amorphous SiO2 with 4.1 OH per 100 Å² of surface, tetrakis(dimethylamido)hafnium adsorbed on a full inhibitor layer of tris(dimethylamino)(methyl)silane (bound by SiMe(NMe2)3 + H* → SiC5H15N2* + C2H7N; 1.4 per nm²), 1.45 nm² cell | transition-state theory on rev-vdW-DF2//r²SCAN+rVV10 (remark: not checked against measurements; one patch of a glass that a learned potential made; the slab has a lower form; with estimated vibrations) | Arrhenius activation energy of molecular desorption at 250 °C 0.70 eV | log10 of the rate constant for non-dissociative desorption in s⁻¹ at 150 °C 10.7 | log10 of the rate constant for non-dissociative desorption in s⁻¹ at 250 °C 12.3